Calculated properties

hexagonal FeSb2Ti6 [P-62m] was studied in r²SCAN, where its unscreened plasma energy of free electrons equals 2.70 eV, its least unscreened plasma energy over polarisations equals 1.57 eV, its lowest plasmon equals 17.28 eV, its sunlight absorbed by an opaque piece equals 45 %, its daylight through a 10 nm film equals 25 % and its width of hyperbolic range equals 0.00 eV.
tetragonal Cl5Fr3Mn [I4/mcm] was studied in r2SCAN+U+rVV10, where its volume equals 35.6 Å³/atom.